With PBEsol ΔSCF on r2SCAN+rVV10 geometries, we obtain for a surface Pt atom (bonded to 9 Pt, and to C of the adsorbate; 0.1 Å above the adsorbate-free surface's top heavy atom) beside the adsorbed product of the step OMe* → H2C=O* + H* (earlier: OMe is adsorbed alone) on clean Pt(111) (at a coverage of 0.94/nm²) (remark: the program warned about the relaxation's electronic state; the product may have lower forms) a Pt 4f7/2 core-level binding energy (CLBE, Fermi-level reference, aligned to one measured peak) of 71.35 eV and a Pt 4f7/2 binding energy shift relative to the substrate peak of 0.29 eV.